Computed values

## ordered Si$_{0.5}$Ge$_{0.1}$Sn$_{0.4}$ (R3m), at p = 2 GPa
PBEsol results
electronic DOS in a window of about ±0.2 eV centered on the Fermi energy: 0.030 states/eV per atom

## L12 Ni$_3$Sn
LDA results
electronic DOS in a window of about ±0.2 eV centered on the Fermi energy: 0.675 states/eV per atom
mean carrier speed at the Fermi energy: 1.495 10⁵ m/s

## ScNb$_2$Mn$_3$ (P4/mmm)
r2SCAN results
electronic DOS in a window of about ±0.2 eV centered on the Fermi energy: 0.815 states/eV per atom
near-E$_F$ spin polarization: -26.03 %
largest local magnetic moment (spin contribution): 3.372 μB

## Sn$_2$PbSi (I$\bar{4}$2d), under uniaxial strain of -2% in the [110] direction
PBEsol results
electronic DOS in a window of about ±0.2 eV centered on the Fermi energy: 0.080 states/eV per atom
strain-induced change in total energy: 2.538 meV atom⁻¹
uniaxial normal stress (compression negative): -1.274 GPa